Simulation summary

crystal & symmetry & case & theory & remark & result \\
\hline
CaSbI & Fmmm & - & DFT (LDA) & - & lowest optical phonon at the zone centre (negative if imaginary) 43.78 cm⁻¹ \\
alpha-Ti & P63/mmc & - & MEAM (force field) & - & lowest optical phonon at the zone centre (negative if imaginary) 134.5 cm⁻¹ \\
HfB2 & P6/mmm & on the lattice of TaB2 & DFT-r2SCAN & - & lowest optical phonon at the zone centre (negative if imaginary) 507.5 cm⁻¹ \\
Y2ScGaN4 & R3m & - & MACE-MPA-0 (machine-learned potential) & - & lowest optical phonon at the zone centre (negative if imaginary) 69.04 cm⁻¹ \\
SrCdAsCl & Pmm2 & - & DFT-PBEsol & - & lowest optical phonon at the zone centre (negative if imaginary) 16.01 cm⁻¹ \\
Ca3Zr2S4Te3 & I4mm & - & MACE-MPA-0 (machine-learned potential) & - & lowest optical phonon at the zone centre (negative if imaginary) -79.30 cm⁻¹ \\
CoPdNi2 & R3m & - & MACE-MPA-0 (machine-learned potential) & - & lowest optical phonon at the zone centre (negative if imaginary) 89.04 cm⁻¹ \\
ScGaAl2N4 & Cm & +2.4% biaxial strain parallel to (010), zero out-of-plane strain & DFT-PBE & - & lowest optical phonon at the zone centre (negative if imaginary) 170.9 cm⁻¹; mean electronic relative permittivity 5.697; long-wavelength refractive index (mean over directions) 2.387 \\
zinc-blende InAs & F-43m & shear strain of +2.25% between the [001] and [110] directions & GFN1-xTB (tight binding) & - & lowest optical phonon at the zone centre (negative if imaginary) 227.3 cm⁻¹ \\
Al3NP2 & P3m1 & - & DFT-r2SCAN & - & lowest optical phonon at the zone centre (negative if imaginary) 99.68 cm⁻¹ \\
Y2Sc4InN7 & I4mm & - & MACE-MPA-0+D3(BJ) (machine-learned potential) & - & lowest optical phonon at the zone centre (negative if imaginary) 86.19 cm⁻¹ \\
GaNbCGe & P3m1 & - & PET-OMat-S (machine-learned potential) & - & lowest optical phonon at the zone centre (negative if imaginary) -59.29 cm⁻¹ \\
TaW5 & Cmmm & - & EAM (force field) & - & lowest optical phonon at the zone centre (negative if imaginary) 101.8 cm⁻¹ \\
WCrO6 & P21 & - & PET-OMat-S (machine-learned potential) & - & lowest optical phonon at the zone centre (negative if imaginary) 50.48 cm⁻¹ \\
PtSeTe & P3m1 & - & vdW-DF2 & doubtful: it relaxed to a cell whose proportions differ from the given one's by over 8% & lowest optical phonon at the zone centre (negative if imaginary) 110.2 cm⁻¹ \\
Pb2SSe & P4/mmm & +1% uniaxial strain parallel to [001] & WC & - & lowest optical phonon at the zone centre (negative if imaginary) 19.16 cm⁻¹ \\
InGaPSb & Pmm2 & (001) biaxial strain, ε = +1% & CHGNet 0.3.0 (machine-learned potential) & doubtful: it relaxed to a cell whose proportions differ from the given one's by over 8% & lowest optical phonon at the zone centre (negative if imaginary) 44.66 cm⁻¹ \\
PtPdSi & F-43m & -3% uniaxial strain parallel to [001] & DFT-PBE & - & lowest optical phonon at the zone centre (negative if imaginary) 160.3 cm⁻¹ \\
2H-CrSe2 & - & (0001) biaxial strain, ε = -2% & rev-vdW-DF2 & - & lowest optical phonon at the zone centre (negative if imaginary) 29.63 cm⁻¹ \\
SiSn & P63mc & +2% uniaxial strain parallel to [1-100] & DFT-r2SCAN & - & lowest optical phonon at the zone centre (negative if imaginary) 51.06 cm⁻¹ \\
Mg2CdZnO4 & P4/mmm & (001) biaxial strain, ε = -1.5% & DFT (LDA) & - & lowest optical phonon at the zone centre (negative if imaginary) 100.1 cm⁻¹ \\
rhombohedral Sb & R-3m & +0.75% uniaxial strain parallel to [0001] & PET-OMat-S (machine-learned potential) & - & lowest optical phonon at the zone centre (negative if imaginary) 117.4 cm⁻¹ \\
half-Heusler ZrCoAs & - & - & PET-OMat-S (machine-learned potential) & - & lowest optical phonon at the zone centre (negative if imaginary) 210.0 cm⁻¹ \\
TeMoO6 & - & sheet & PET-MAD-S 1.6 (machine-learned potential) & - & lowest optical phonon at the zone centre (negative if imaginary) 75.74 cm⁻¹ \\